crystal  space group  case  functional  two-signed thermopower at 600 K [μV/K]
BiCuTe2  P3m1, no. 156  temperature: 600, bands: hse06, doping: 19  Boltzmann transport in two models of scattering (r2SCAN's bands fitted to HSE06's, with spin-orbit coupling)  0.0
ordered PbSe0.5S0.5  R-3m, no. 166  temperature: 600, bands: hse06, doping: 20  Boltzmann transport in two models of scattering (r2SCAN's bands fitted to HSE06's, with spin-orbit coupling)  -8